* Cr2CoRh (Pmmm, no. 47): r²SCAN magnitude of the Co quadrupole coupling constant 42.5 MHz, Co NQR frequency ν_NQR (highest line) 8.82 MHz, electric field gradient Vzz at Rh 3.00 ×10²¹ V/m², quadrupole asymmetry parameter for rhodium 0.47
* K2Mn2US6 (C2/m, no. 12): r²SCAN magnitude of the Mn quadrupole coupling constant 11.5 MHz, Mn NQR frequency ν_NQR (highest line) 3.31 MHz
* RbNaMgP2O7 (Cmc21, no. 36): r²SCAN magnitude of the Na quadrupole coupling constant 2.25 MHz, Na NQR frequency ν_NQR (highest line) 1.18 MHz, electric field gradient Vzz at Mg 0.95 ×10²¹ V/m², quadrupole asymmetry parameter for magnesium 0.08, magnitude of the Mg quadrupole coupling constant 4.55 MHz, Mg NQR frequency ν_NQR (highest line) 1.36 MHz
* SrBiBS4 (P21/m, no. 11): r²SCAN magnitude of the Bi quadrupole coupling constant 261 MHz, Bi NQR frequency ν_NQR (highest line) 43.5 MHz, electric field gradient Vzz at B 0.44 ×10²¹ V/m², quadrupole asymmetry parameter for boron 0.90, magnitude of the B quadrupole coupling constant 0.433 MHz, B NQR frequency ν_NQR (highest line) 0.244 MHz